| crystal | space group | theory | result |
|---|---|---|---|
| FeNb4S8 | C2/m | r2SCAN+rVV10 | 3d orbital population per Fe atom (occupied states) 6.5; mean energy of the filled iron 3d states measured from the Fermi level -3.05 eV; 4d orbital population per Nb atom (occupied states) 4.1; 3p orbital population per S atom (occupied states) 4.4; mean energy of the filled sulfur 3p states measured from the Fermi level -3.65 eV |
| MgMnTeO6 | P-31c | r2SCAN+U | 2p orbital population per O atom (occupied states) 5.0; band center ε_2p − E_VBM of occupied O states -2.63 eV |
| CaGe(PO4)2 | C2/m | DFT-r2SCAN | 4s orbital population per Ge atom (occupied states) 0.6; band center ε_4s − E_VBM of occupied Ge states -9.78 eV; 4p orbital population per Ge atom (occupied states) 1.0; band center ε_4p − E_VBM of occupied Ge states -6.78 eV; 3p orbital population per P atom (occupied states) 1.1; band center ε_3p − E_VBM of occupied P states -5.35 eV |
| monoclinic C10H12CdN10O4S2 | P2_1/c, no. 14 | r2SCAN+rVV10 | 2p orbital population per N atom (occupied states) 3.3; band center ε_2p − E_VBM of occupied N states -4.49 eV; 1s orbital population per H atom (occupied states) 0.6; band center ε_1s − E_VBM of occupied H states -6.19 eV; 3p orbital population per S atom (occupied states) 4.4; band center ε_3p − E_VBM of occupied S states -1.71 eV |
| Sr3GaSb | C2/m | r2SCAN+rVV10 | 4s orbital population per Ga atom (occupied states) 1.5; mean energy of the filled gallium 4s states measured from the Fermi level -5.72 eV; 4p orbital population per Ga atom (occupied states) 2.9; mean energy of the filled gallium 4p states measured from the Fermi level -1.31 eV; 5s orbital population per Sb atom (occupied states) 1.8; mean energy of the filled antimony 5s states measured from the Fermi level -8.74 eV |
| orthorhombic BaSn3Sb4 | Pnma, no. 62 | r2SCAN+rVV10 | 5s orbital population per Sb atom (occupied states) 1.7; mean energy of the filled antimony 5s states measured from the Fermi level -9.33 eV; 5p orbital population per Sb atom (occupied states) 3.6; mean energy of the filled antimony 5p states measured from the Fermi level -2.73 eV |
| hexagonal YbAgSn | P-6m2, no. 187 | DFT-r2SCAN | 5s orbital population per Sn atom (occupied states) 1.3; mean energy of the filled tin 5s states measured from the Fermi level -7.66 eV; 5p orbital population per Sn atom (occupied states) 3.1; mean energy of the filled tin 5p states measured from the Fermi level -2.40 eV |
| Na7Fe3O8 | P-1 | r2SCAN+U | 3d orbital population per Fe atom (occupied states) 5.8; band center ε_3d − E_VBM of occupied Fe states -4.90 eV; 2p orbital population per O atom (occupied states) 5.3; band center ε_2p − E_VBM of occupied O states -2.09 eV |
| orthorhombic Pb2AcAgS4 | Cmcm, no. 63 | r2SCAN+rVV10 | 5f orbital population per Ac atom (occupied states) 0.4; band center ε_5f − E_VBM of occupied Ac states -2.39 eV; 3p orbital population per S atom (occupied states) 4.7; band center ε_3p − E_VBM of occupied S states -2.50 eV |
| orthorhombic Ba2RhPtIn6 | Immm, no. 71 | DFT-r2SCAN | 5s orbital population per In atom (occupied states) 1.3; mean energy of the filled indium 5s states measured from the Fermi level -5.97 eV; 5p orbital population per In atom (occupied states) 2.2; mean energy of the filled indium 5p states measured from the Fermi level -2.92 eV |
| orthorhombic BaSrZnS3 | Pnma, no. 62 | r2SCAN+rVV10 | 5p orbital population per Ba atom (occupied states) 6.0; band center ε_5p − E_VBM of occupied Ba states -11.59 eV; 3d orbital population per Zn atom (occupied states) 10; band center ε_3d − E_VBM of occupied Zn states -6.03 eV; 3p orbital population per S atom (occupied states) 5.4; band center ε_3p − E_VBM of occupied S states -1.48 eV |
| tetragonal Sr2Pt7AlAs3 | I-4m2, no. 119 | DFT-r2SCAN | 4p orbital population per As atom (occupied states) 3.8; mean energy of the filled arsenic 4p states measured from the Fermi level -4.29 eV |
| Hf3PdC | Cmcm | DFT-r2SCAN | 5d orbital population per Hf atom (occupied states) 2.9; mean energy of the filled hafnium 5d states measured from the Fermi level -2.29 eV; 4d orbital population per Pd atom (occupied states) 9.1; mean energy of the filled palladium 4d states measured from the Fermi level -3.87 eV; 2p orbital population per C atom (occupied states) 3.4; mean energy of the filled carbon 2p states measured from the Fermi level -3.31 eV |
| tetragonal YMg8Ni4 | I4/mmm, no. 139 | DFT-r2SCAN | 4d orbital population per Y atom (occupied states) 2.7; mean energy of the filled yttrium 4d states measured from the Fermi level -1.65 eV; 3d orbital population per Ni atom (occupied states) 9.1; mean energy of the filled nickel 3d states measured from the Fermi level -1.50 eV |
| orthorhombic Y7Pd2Pt2 | Imm2, no. 44 | DFT-r2SCAN | 4d orbital population per Y atom (occupied states) 2.0; mean energy of the filled yttrium 4d states measured from the Fermi level -1.99 eV; 4d orbital population per Pd atom (occupied states) 9.3; mean energy of the filled palladium 4d states measured from the Fermi level -3.52 eV; 5d orbital population per Pt atom (occupied states) 9.0; mean energy of the filled platinum 5d states measured from the Fermi level -3.70 eV |
| monoclinic Pd2VTe3 | P2_1/m, no. 11 | r2SCAN+rVV10 | 5p orbital population per Te atom (occupied states) 4.2; mean energy of the filled tellurium 5p states measured from the Fermi level -3.23 eV |